Relaxed structures from a DFT study of an O vacancy near the interface of GeO2 on Ge(001)

They can include metastable forms and reference structures, such as a clean host or a free molecule. Learned potentials proposed many of the starting structures, and made any amorphous part.

A reaction's end (Ge124H9NO62), relaxed in r2SCAN:
196
Lattice="11.3532 0 0 0 11.3532 0 0.4811 -0.3806 28.5721" pbc="T T T"
O 4.955 4.877 0.106
H 4.306 9.269 0.056
O 5.936 0.369 0.54
O 3.125 2.854 0.827
O 8.548 8.284 0.789
H 11.101 5.45 1.01
Ge 7.226 1.333 1.288
Ge 2.029 7.437 1.315
Ge 9.747 9.504 1.31
Ge 1.922 1.686 1.441
Ge 4.258 4.05 1.505
Ge 10.137 4.387 1.532
Ge 3.828 9.191 1.487
Ge 7.389 7.149 1.567
Ge 0.172 8.404 2.644
Ge 3.005 11.2 2.692
Ge 8.611 11.21 2.673
Ge 0.146 2.789 2.763
Ge 5.891 2.768 2.778
Ge 2.935 5.645 2.769
Ge 5.708 8.378 2.837
Ge 8.666 5.634 2.977
Ge 4.454 1.272 4.136
Ge 10.057 1.292 4.102
Ge 1.488 9.893 4.139
Ge 1.524 4.223 4.202
Ge 10.159 7.065 4.235
Ge 7.162 9.877 4.162
Ge 7.221 4.17 4.269
Ge 4.386 6.932 4.277
Ge 2.995 2.742 5.527
Ge 8.671 2.718 5.585
Ge 2.934 8.444 5.568
Ge 8.647 8.478 5.564
Ge 5.819 11.276 5.641
Ge 11.446 11.272 5.589
Ge 5.795 5.546 5.689
Ge 0.151 5.615 5.668
Ge 1.545 1.349 6.964
Ge 7.249 1.335 7.042
Ge 10.06 4.165 7.019
Ge 7.247 7.028 6.993
Ge 4.368 9.846 7.006
Ge 10.039 9.868 7.038
Ge 4.371 4.123 7.056
Ge 1.568 7.033 7.058
Ge 2.947 -0.072 8.398
Ge 0.141 2.755 8.414
Ge 8.642 5.606 8.419
Ge 5.807 8.422 8.407
Ge 11.472 8.441 8.448
Ge 8.643 -0.074 8.476
Ge 5.818 2.735 8.46
Ge 2.977 5.588 8.46
Ge 4.361 1.323 9.843
Ge 7.226 4.204 9.847
Ge 1.557 9.864 9.845
Ge 10.088 1.353 9.864
Ge 1.539 4.163 9.857
Ge 4.408 7.021 9.864
Ge 10.054 7.008 9.865
Ge 7.208 9.829 9.852
Ge 5.739 -0.138 11.236
Ge 8.674 2.814 11.248
Ge 11.507 -0.081 11.27
Ge 2.957 2.748 11.279
Ge 5.799 5.592 11.288
Ge 11.493 5.594 11.268
Ge 8.635 8.431 11.287
Ge 2.99 8.46 11.272
Ge 7.166 1.354 12.507
Ge 1.583 1.292 12.722
Ge 4.332 4.207 12.706
Ge 10.106 4.196 12.724
Ge 1.569 7.03 12.664
Ge 7.203 7.012 12.707
Ge 10.093 9.858 12.681
Ge 4.354 9.865 12.78
Ge 8.591 0.002 13.907
Ge 5.724 2.659 13.974
Ge 11.559 2.74 14.11
Ge 8.678 5.647 14.104
Ge 11.558 8.44 14.113
Ge 2.93 5.647 14.17
Ge 5.779 8.417 14.162
Ge 2.932 -0.095 14.277
Ge 7.215 4.042 15.254
Ge 10.053 1.284 15.383
Ge 7.283 9.918 15.364
Ge 10.139 7.06 15.547
Ge 4.428 1.342 15.621
Ge 1.566 4.166 15.606
Ge 4.273 7.115 15.693
Ge 1.542 9.773 15.754
Ge 5.692 5.345 16.577
Ge 8.834 2.922 16.72
Ge 9.124 9.001 16.666
Ge 10.9 10.826 16.758
Ge 5.931 -0.113 16.851
Ge 11.22 5.345 16.927
Ge 3.334 3.111 17.017
O 9.712 4.401 17.164
Ge 2.927 8.455 17.437
O 4.637 4.252 17.488
H 7.999 5.639 17.549
H 6.823 0.74 17.753
N 7.075 5.926 17.893
H 7.131 6.931 18.082
O 8.305 8.609 18.211
O 11.012 0.361 18.307
O 8.284 2.345 18.304
H 0.326 5.619 18.343
Ge 4.621 10.001 18.468
O 2.629 2.732 18.587
O 1.945 7.438 18.599
H 6.949 5.407 18.787
O 3.741 0 19.226
O 10.514 7.592 19.547
O 1.067 9.741 19.67
Ge 9.048 8.578 19.823
O 5.662 9.501 19.772
Ge 8.431 3.065 19.887
Ge 0.844 8.019 19.869
Ge 11.146 10.926 19.86
O 10.014 3.777 20.046
O 7.046 4.177 19.977
Ge 2.892 3.152 20.271
O 9.629 10.169 20.299
O 4.208 4.305 20.442
Ge 5.981 7.768 20.384
O 1.44 3.959 20.798
O 7.81 7.955 20.821
Ge 4.061 0.287 20.921
O 11.693 0.77 20.974
O 8.232 1.834 21.097
O 5.77 0.547 21.224
Ge 5.769 4.381 21.222
O 3.15 1.738 21.253
Ge 11.152 3.882 21.385
O 1.222 7.585 21.519
O 6.114 5.911 21.897
O 3.526 10.282 21.875
Ge 6.798 1.645 22.085
O 10.849 5.414 22.116
O 5.553 8.246 22.344
O 6.002 3.154 22.415
O 10.775 2.714 22.62
Ge 11.353 1.067 22.666
Ge 11.732 6.733 22.823
Ge 4.446 9.43 23.098
O 10.203 -0.103 23.214
Ge 6.094 6.789 23.49
O 7.351 1.158 23.643
O 10.389 7.561 23.611
O 1.415 0.976 23.684
O 3.472 2.972 23.747
O 7.757 6.179 23.845
O 4.534 6.004 24.018
O 1.632 6.285 23.962
O 3.234 8.607 24.035
O 5.181 10.698 24.048
H 3.843 3.765 24.158
Ge 6.727 -0.132 24.624
Ge 2.163 2.249 24.627
Ge 9.241 6.678 24.643
Ge 3.156 6.941 24.573
O 8.089 10.125 24.69
O 6.063 8.063 24.805
O 0.988 3.496 24.915
Ge 9.658 10.948 24.863
O 10.165 5.288 25.176
O 10.695 9.715 25.507
H 9.593 0.853 25.705
O 2.828 1.46 26.033
Ge 11.3 4.3 26.038
O 8.709 7.614 26.044
O 6.482 0.555 26.218
O 3.062 6.846 26.323
Ge 6.986 7.9 26.27
O 1.807 10.052 26.657
O 10.403 3.012 26.834
Ge 11.565 9.399 26.959
Ge 2.647 0.142 27.136
O 6.303 6.488 27.056
O 11.747 7.675 27.116
O 0.982 5.049 27.248
O 6.669 9.279 27.304
Ge 1.759 6.619 27.487
Ge 5.947 10.865 27.505
O 8.076 4.324 27.642
O 4.209 10.893 27.608
Ge 9.334 3.231 28.213
Ge 6.893 5.442 28.324
O 10.746 9.969 28.405
O 1.715 0.705 28.509
O 8.604 1.646 28.501

A reaction's end (Ge124H9NO62), relaxed in r2SCAN:
196
Lattice="11.3532 0 0 0 11.3532 0 0.4811 -0.3806 28.5721" pbc="T T T"
O 4.966 4.791 0.098
H 4.28 9.29 0.057
O 5.775 0.512 0.541
O 3.125 2.78 0.816
O 8.555 8.185 0.757
H 11.11 5.393 1.026
Ge 7.182 1.319 1.298
Ge 2.008 7.402 1.291
Ge 9.741 9.428 1.292
Ge 1.946 1.601 1.457
Ge 4.244 3.985 1.506
Ge 10.145 4.324 1.531
Ge 3.826 9.145 1.492
Ge 7.416 7.079 1.63
Ge 8.566 11.137 2.635
Ge 0.135 2.702 2.748
Ge 2.903 5.586 2.744
Ge 0.152 8.347 2.653
Ge 3.01 11.136 2.733
Ge 5.873 2.733 2.817
Ge 5.698 8.313 2.845
Ge 8.688 5.555 3.013
Ge 10.021 1.217 4.08
Ge 4.448 1.214 4.168
Ge 1.501 4.151 4.19
Ge 1.469 9.83 4.153
Ge 7.145 9.816 4.165
Ge 7.207 4.122 4.304
Ge 4.35 6.866 4.267
Ge 10.162 7.001 4.263
Ge 2.965 2.677 5.536
Ge 8.651 2.641 5.593
Ge 2.907 8.372 5.578
Ge 8.622 8.41 5.573
Ge 11.406 11.208 5.587
Ge 0.141 5.534 5.682
Ge 5.756 5.494 5.702
Ge 5.806 11.205 5.662
Ge 1.504 1.284 6.969
Ge 10.033 4.092 7.029
Ge 7.203 6.976 7.009
Ge 4.341 9.772 7.017
Ge 10.008 9.805 7.046
Ge 7.228 1.266 7.06
Ge 4.335 4.056 7.063
Ge 1.545 6.957 7.072
Ge 11.459 2.683 8.437
Ge 8.592 5.53 8.414
Ge 5.767 8.361 8.446
Ge 11.431 8.363 8.449
Ge 2.911 11.208 8.396
Ge 5.78 2.664 8.465
Ge 2.942 5.511 8.478
Ge 8.61 11.205 8.496
Ge 4.321 1.248 9.845
Ge 1.523 9.783 9.839
Ge 10.039 1.287 9.888
Ge 1.498 4.095 9.884
Ge 7.175 4.135 9.854
Ge 4.371 6.928 9.889
Ge 9.992 6.938 9.856
Ge 7.168 9.777 9.891
Ge 2.938 2.677 11.286
Ge 8.606 2.748 11.266
Ge 5.756 5.499 11.327
Ge 11.406 5.522 11.268
Ge 8.569 8.332 11.304
Ge 2.935 8.363 11.275
Ge 5.701 11.178 11.276
Ge 11.467 11.185 11.26
Ge 7.088 1.351 12.589
Ge 1.543 1.217 12.69
Ge 10.003 4.151 12.744
Ge 1.484 6.939 12.66
Ge 10.041 9.77 12.659
Ge 4.305 4.097 12.761
Ge 7.153 6.915 12.761
Ge 4.335 9.744 12.758
Ge 8.545 -0.077 13.867
Ge 11.473 2.662 14.036
Ge 2.856 5.55 14.134
Ge 11.468 8.346 14.119
Ge 5.736 2.678 14.169
Ge 8.563 5.539 14.222
Ge 5.693 8.283 14.213
Ge 2.908 11.147 14.186
Ge 9.961 1.261 15.32
Ge 7.267 9.825 15.324
Ge 1.465 4.055 15.525
Ge 4.36 1.153 15.598
Ge 7.012 4.204 15.618
Ge 10.061 6.988 15.612
Ge 4.24 6.843 15.699
Ge 1.499 9.727 15.656
Ge 8.761 2.868 16.707
Ge 9.157 9.065 16.665
Ge 10.942 10.869 16.674
Ge 3.12 2.843 16.901
Ge 11.189 5.239 16.914
Ge 5.929 11.097 16.855
Ge 2.862 8.327 17.222
O 4.439 3.893 17.342
O 9.776 4.215 17.272
Ge 5.479 5.364 17.286
H 6.745 0.633 17.792
H 7.961 6.778 18.017
O 11.217 0.396 18.226
O 8.539 2.016 18.292
H 0.354 5.568 18.306
O 8.378 9.032 18.313
Ge 4.663 9.62 18.325
O 2.436 2.446 18.512
O 1.901 7.436 18.527
H 7.595 5.415 18.919
N 7.918 6.395 18.956
H 8.873 6.39 19.333
O 4.068 10.992 19.295
O 5.483 8.388 19.388
O 7.064 3.92 19.596
O 10.55 7.798 19.563
O 1.245 9.814 19.721
Ge 8.507 2.87 19.796
Ge 0.933 8.098 19.831
Ge 9.228 8.951 19.843
Ge 11.402 11.081 19.811
Ge 2.846 3.03 20.101
O 9.976 3.78 20.067
O 4.122 4.257 20.142
Ge 6.697 7.43 20.136
O 9.862 10.453 20.402
Ge 5.755 4.403 20.703
O 1.472 3.876 20.768
Ge 4.177 0.205 20.924
O 0.557 0.923 20.95
O 8 8.316 20.924
O 3.306 1.693 21.125
O 6.081 6.096 21.104
O 8.245 1.859 21.186
O 5.856 0.53 21.327
Ge 11.18 3.858 21.343
O 1.272 7.617 21.477
O 3.59 10.253 21.919
O 10.903 5.436 22.003
Ge 6.741 1.831 22.086
O 6.002 3.421 22.117
O 5.679 8.337 22.528
O 10.834 2.733 22.63
Ge 11.505 1.119 22.654
Ge 0.442 6.724 22.751
O 10.395 -0.099 23.177
Ge 4.48 9.474 23.196
O 10.458 7.54 23.583
O 1.56 1.047 23.679
O 7.081 1.521 23.75
O 7.744 6.367 23.668
Ge 6.149 7.112 23.738
O 3.566 3.004 23.761
O 1.728 6.239 23.839
O 4.696 6.098 23.95
O 3.284 8.602 24.121
O 5.144 10.785 24.137
H 4.064 3.7 24.206
O 8.073 10.35 24.434
Ge 3.206 6.902 24.535
Ge 6.693 0.054 24.611
Ge 9.27 6.688 24.587
Ge 2.253 2.315 24.669
Ge 9.671 -0.303 24.773
O 1.036 3.535 24.923
O 10.094 5.211 25.046
O 6.107 8.212 25.114
H 9.628 0.99 25.562
O 10.463 9.731 25.573
Ge 11.25 4.289 25.992
O 8.76 7.555 26.029
O 2.891 1.579 26.117
O 6.572 0.577 26.273
O 3.104 6.622 26.258
O 1.678 10.271 26.379
Ge 7.112 7.939 26.511
O 10.371 2.989 26.783
O 0.538 7.739 26.84
Ge 11.566 9.448 26.869
Ge 2.701 0.14 27.072
O 0.829 5.109 27.234
O 6.373 6.527 27.212
O 4.241 10.7 27.337
Ge 1.759 6.607 27.422
O 6.923 9.37 27.493
Ge 5.974 10.866 27.515
O 8.085 4.297 27.636
Ge 9.336 3.189 28.205
Ge 6.915 5.363 28.417
O 10.849 9.868 28.413
O 1.818 0.533 28.525
O 8.597 1.61 28.513

A reaction's end (Ge124H9NO62), relaxed in r2SCAN:
196
Lattice="11.3532 0 0 0 11.3532 0 0.4811 -0.3806 28.5721" pbc="T T T"
O 4.968 4.797 0.101
H 4.297 9.279 0.059
O 5.766 0.538 0.543
O 3.124 2.785 0.819
O 8.551 8.185 0.769
H 11.112 5.396 1.03
Ge 7.182 1.328 1.297
Ge 2.004 7.406 1.286
Ge 9.735 9.43 1.299
Ge 1.945 1.601 1.451
Ge 4.244 3.989 1.506
Ge 10.146 4.325 1.531
Ge 3.829 9.14 1.49
Ge 7.418 7.074 1.642
Ge 8.561 11.141 2.637
Ge 0.135 2.701 2.744
Ge 2.901 5.59 2.742
Ge 0.154 8.351 2.654
Ge 3.014 11.136 2.725
Ge 5.875 2.74 2.82
Ge 5.697 8.31 2.85
Ge 8.694 5.553 3.021
Ge 10.021 1.218 4.081
Ge 4.449 1.213 4.163
Ge 1.501 4.15 4.186
Ge 1.473 9.833 4.153
Ge 7.143 9.816 4.166
Ge 7.208 4.124 4.311
Ge 4.35 6.864 4.271
Ge 10.168 7.002 4.264
Ge 2.964 2.674 5.529
Ge 8.652 2.641 5.597
Ge 2.908 8.372 5.58
Ge 8.623 8.41 5.569
Ge 11.408 11.209 5.587
Ge 0.144 5.532 5.682
Ge 5.756 5.495 5.71
Ge 5.804 11.204 5.66
Ge 1.507 1.285 6.97
Ge 10.036 4.093 7.032
Ge 7.21 6.979 7.012
Ge 4.343 9.772 7.019
Ge 10.009 9.803 7.043
Ge 7.226 1.262 7.058
Ge 4.33 4.048 7.06
Ge 1.548 6.953 7.071
Ge 11.461 2.683 8.44
Ge 8.598 5.532 8.419
Ge 5.771 8.361 8.448
Ge 11.433 8.359 8.443
Ge 2.914 11.209 8.398
Ge 5.777 2.661 8.46
Ge 2.939 5.501 8.478
Ge 8.61 11.201 8.493
Ge 7.172 4.133 9.845
Ge 1.522 9.777 9.832
Ge 4.325 1.248 9.85
Ge 10.038 1.282 9.882
Ge 1.495 4.092 9.897
Ge 4.378 6.914 9.877
Ge 10.003 6.938 9.862
Ge 7.172 9.778 9.896
Ge 2.938 8.344 11.249
Ge 11.465 11.178 11.25
Ge 2.941 2.675 11.298
Ge 8.597 2.744 11.252
Ge 5.759 5.492 11.326
Ge 11.407 5.522 11.289
Ge 8.581 8.335 11.308
Ge 5.71 11.185 11.283
Ge 7.09 1.368 12.603
Ge 1.534 1.205 12.681
Ge 9.973 4.144 12.74
Ge 1.508 6.937 12.668
Ge 4.331 9.725 12.722
Ge 10.05 9.773 12.668
Ge 4.314 4.098 12.773
Ge 7.165 6.907 12.753
Ge 8.552 -0.064 13.871
Ge 11.454 2.661 14.008
Ge 11.482 8.337 14.117
Ge 2.894 11.098 14.149
Ge 5.709 2.665 14.201
Ge 2.866 5.54 14.157
Ge 8.563 5.552 14.246
Ge 5.727 8.308 14.177
Ge 9.983 1.258 15.332
Ge 7.279 9.832 15.323
Ge 1.427 4.042 15.501
Ge 4.33 1.087 15.561
Ge 10.083 6.984 15.615
Ge 7.068 4.139 15.651
Ge 4.228 6.956 15.666
Ge 1.504 9.715 15.666
Ge 9.198 9.071 16.616
Ge 10.948 10.856 16.685
Ge 3.041 2.751 16.821
Ge 8.81 2.843 16.762
Ge 5.931 11.107 16.841
O 4.471 3.754 16.874
Ge 11.201 5.238 16.925
Ge 5.387 5.315 17.046
O 9.785 4.226 17.287
Ge 2.9 8.379 17.259
H 6.743 0.696 17.727
H 7.726 7.291 17.776
N 7.129 6.614 18.236
O 11.057 0.283 18.297
O 8.525 2.036 18.334
H 0.428 5.546 18.291
O 8.48 9.09 18.275
Ge 4.663 9.707 18.363
O 2.392 2.46 18.46
H 4.945 5.562 18.478
H 7.694 5.794 18.453
O 2.031 7.39 18.54
O 4.02 -0.247 19.251
O 10.655 7.654 19.399
O 7.143 4.061 19.573
O 5.466 8.68 19.583
O 1.263 9.759 19.65
Ge 8.516 2.955 19.812
Ge 0.985 8.036 19.8
Ge 9.282 8.698 19.786
Ge 6.589 7.377 19.851
Ge 11.334 10.935 19.862
O 10.052 3.746 20.04
O 4.198 4.054 19.97
Ge 2.817 2.98 20.068
O 9.914 10.138 20.532
Ge 5.764 4.429 20.625
O 1.503 3.91 20.74
O 8.032 7.932 20.72
Ge 4.144 0.23 20.913
O 5.865 6.154 20.9
O 0.476 0.822 20.956
O 3.165 1.648 21.135
O 8.221 1.944 21.201
O 5.809 0.631 21.298
Ge 11.215 3.866 21.338
O 1.267 7.616 21.474
O 3.602 10.241 21.878
O 10.92 5.424 22.031
Ge 6.707 1.907 22.083
O 5.995 3.511 22.09
O 10.885 2.735 22.621
O 5.716 8.378 22.565
Ge 11.48 1.095 22.656
Ge 0.447 6.728 22.759
O 10.322 -0.061 23.205
Ge 4.482 9.491 23.178
O 10.464 7.542 23.596
O 1.526 1.005 23.695
O 7.031 1.57 23.746
O 3.556 2.954 23.738
O 7.737 6.383 23.7
O 1.737 6.255 23.85
Ge 6.157 7.158 23.771
O 4.704 6.135 23.969
O 3.275 8.631 24.106
O 5.108 10.825 24.12
H 4.026 3.686 24.157
Ge 3.21 6.936 24.538
O 8.029 10.389 24.466
Ge 6.649 0.1 24.607
Ge 9.272 6.695 24.599
Ge 2.238 2.284 24.656
Ge 9.628 -0.273 24.808
O 1.05 3.53 24.927
O 10.093 5.216 25.063
O 6.104 8.242 25.16
H 9.593 1.009 25.614
O 10.441 9.757 25.585
Ge 11.261 4.29 25.989
O 8.77 7.567 26.045
O 2.884 1.555 26.106
O 6.524 0.613 26.274
O 3.097 6.676 26.266
O 1.678 10.238 26.401
Ge 7.128 7.965 26.538
O 10.38 2.993 26.788
O 0.496 7.735 26.863
Ge 11.543 9.449 26.876
Ge 2.695 0.124 27.07
O 0.846 5.108 27.229
O 6.384 6.558 27.248
Ge 1.747 6.622 27.417
O 4.234 10.692 27.362
O 6.946 9.404 27.514
Ge 5.968 10.883 27.517
O 8.085 4.302 27.636
Ge 9.339 3.196 28.202
Ge 6.92 5.367 28.425
O 10.834 9.878 28.423
O 1.811 0.541 28.52
O 8.601 1.615 28.515

A reaction's end (Ge124H9NO62), relaxed in r2SCAN:
196
Lattice="11.3532 0 0 0 11.3532 0 0.4811 -0.3806 28.5721" pbc="T T T"
O 5.033 4.811 0.108
H 4.383 9.262 0.064
O 5.805 0.552 0.585
O 3.176 2.829 0.821
O 8.589 8.232 0.79
H 11.157 5.428 1.019
Ge 7.222 1.367 1.307
Ge 2.044 7.434 1.276
Ge 9.774 9.474 1.315
Ge 1.979 1.653 1.431
Ge 4.297 4.026 1.515
Ge 10.195 4.356 1.525
Ge 3.879 9.165 1.485
Ge 7.464 7.113 1.658
Ge 8.62 11.195 2.647
Ge 2.963 5.639 2.744
Ge 0.21 8.398 2.652
Ge 3.066 11.181 2.695
Ge 0.197 2.754 2.755
Ge 5.931 2.788 2.832
Ge 5.75 8.358 2.861
Ge 8.757 5.597 3.022
Ge 10.086 1.268 4.088
Ge 1.538 9.885 4.144
Ge 4.501 1.259 4.155
Ge 1.571 4.205 4.19
Ge 7.203 9.868 4.169
Ge 7.275 4.174 4.316
Ge 4.412 6.913 4.279
Ge 10.232 7.05 4.263
Ge 3.04 2.736 5.533
Ge 8.727 2.698 5.6
Ge 2.977 8.432 5.578
Ge 8.696 8.469 5.566
Ge 0.131 11.264 5.589
Ge 0.223 5.593 5.682
Ge 5.832 5.555 5.716
Ge 5.87 11.265 5.657
Ge 1.586 1.346 6.968
Ge 10.126 4.147 7.027
Ge 7.292 7.043 7.012
Ge 4.417 9.834 7.014
Ge 10.083 9.858 7.046
Ge 7.302 1.322 7.057
Ge 4.412 4.114 7.071
Ge 1.623 7.018 7.074
Ge 2.999 -0.074 8.393
Ge 0.204 2.749 8.444
Ge 8.699 5.596 8.402
Ge 0.162 8.425 8.45
Ge 5.858 8.439 8.442
Ge 8.696 -0.082 8.495
Ge 5.868 2.727 8.466
Ge 3.027 5.583 8.487
Ge 4.408 1.319 9.85
Ge 7.293 4.198 9.829
Ge 1.609 9.855 9.826
Ge 10.145 1.34 9.885
Ge 1.597 4.162 9.903
Ge 4.471 7.01 9.883
Ge 10.096 6.99 9.864
Ge 7.249 9.86 9.9
Ge 8.727 2.82 11.247
Ge 0.223 -0.105 11.27
Ge 5.788 -0.079 11.299
Ge 3.045 2.747 11.31
Ge 5.885 5.573 11.282
Ge 11.519 5.59 11.302
Ge 8.67 8.406 11.281
Ge 3.039 8.466 11.258
Ge 7.216 1.448 12.585
Ge 10.148 9.811 12.645
Ge 1.643 1.289 12.715
Ge 4.478 4.181 12.733
Ge 1.629 7.036 12.651
Ge 7.246 6.998 12.729
Ge 10.116 4.184 12.762
Ge 4.389 9.867 12.779
Ge 8.64 -0.032 13.824
Ge 0.238 2.707 14.093
Ge 3.053 5.64 14.081
Ge 11.576 8.393 14.111
Ge 5.887 2.785 14.199
Ge 8.682 5.638 14.176
Ge 5.786 8.392 14.152
Ge 3.008 -0.066 14.283
Ge 10.048 1.24 15.313
Ge 7.339 9.887 15.269
Ge 1.726 4.138 15.444
Ge 10.192 6.966 15.581
Ge 4.556 1.304 15.681
Ge 7.257 4.28 15.664
Ge 4.294 7.071 15.68
Ge 1.517 9.829 15.68
Ge 9.173 8.961 16.545
Ge 8.986 2.876 16.737
Ge 10.865 10.796 16.711
Ge 11.449 5.253 16.815
Ge 6.05 11.123 16.885
Ge 3.37 3.081 16.951
O 10.437 3.81 17.13
Ge 5.65 5.61 17.132
Ge 2.863 8.469 17.24
O 4.468 4.342 17.587
H 6.924 0.582 17.837
H 7.995 5.221 18.054
O 8.32 8.909 18.11
H 0.554 5.637 18.209
O 10.796 0.188 18.334
O 8.505 2.147 18.293
H 9.566 5.082 18.342
N 8.811 5.758 18.322
Ge 4.65 9.73 18.311
O 2.49 2.5 18.378
O 1.994 7.541 18.558
O 3.96 11.085 19.221
H 8.672 5.955 19.307
O 10.606 7.609 19.375
Ge 6.253 7.072 19.474
O 5.383 8.615 19.484
O 6.733 3.824 19.557
Ge 9.069 8.462 19.625
Ge 8.237 2.916 19.826
Ge 0.894 8.083 19.826
O 1.036 9.825 19.829
Ge 10.964 10.845 19.919
Ge 2.562 2.894 20.077
O 9.642 3.865 20.221
O 7.803 7.498 20.337
O 3.845 4.03 20.361
O 1.116 3.739 20.532
O 9.558 9.93 20.466
Ge 5.502 4.345 20.727
O 5.605 6.078 20.82
Ge 3.914 0.178 20.894
O 11.309 0.821 20.966
O 2.729 1.444 21.03
O 8.001 1.792 21.134
O 5.516 0.711 21.34
Ge 10.952 3.847 21.372
O 1.238 7.557 21.458
O 3.484 10.155 21.861
Ge 6.549 1.867 22.12
O 10.842 5.427 22.058
O 5.943 3.514 22.205
O 5.676 8.379 22.566
Ge 11.168 1.087 22.688
O 10.676 2.762 22.706
Ge 0.408 6.714 22.76
Ge 4.404 9.451 23.161
O 9.998 -0.033 23.274
O 3.383 2.762 23.539
O 10.441 7.554 23.601
O 1.24 0.933 23.697
O 6.981 1.463 23.741
O 7.706 6.401 23.694
Ge 6.113 7.151 23.762
H 3.898 3.49 23.908
O 4.668 6.109 23.937
O 1.691 6.215 23.85
O 3.206 8.588 24.094
O 4.998 10.788 24.126
Ge 3.173 6.895 24.522
Ge 2.097 2.189 24.569
Ge 9.242 6.708 24.595
Ge 6.533 0.046 24.65
O 7.896 10.298 24.657
Ge 9.489 -0.318 24.93
O 1.046 3.539 24.903
O 10.069 5.235 25.075
O 6.016 8.203 25.175
O 10.476 9.756 25.565
H 9.455 0.928 25.788
O 2.837 1.474 25.982
Ge 11.254 4.296 25.966
O 8.735 7.604 26.026
O 6.383 0.651 26.286
O 3.077 6.663 26.256
Ge 7.092 7.998 26.523
O 1.706 10.173 26.479
O 10.386 2.993 26.771
O 0.459 7.715 26.909
Ge 11.532 9.432 26.89
Ge 2.66 0.14 27.077
O 0.845 5.096 27.215
O 6.391 6.601 27.293
Ge 1.74 6.611 27.416
O 6.914 9.442 27.497
O 4.189 10.753 27.504
O 8.147 4.366 27.643
Ge 5.932 10.917 27.566
Ge 9.373 3.224 28.199
Ge 6.967 5.408 28.442
O 10.822 9.918 28.419
O 1.779 0.677 28.49
O 8.603 1.658 28.503
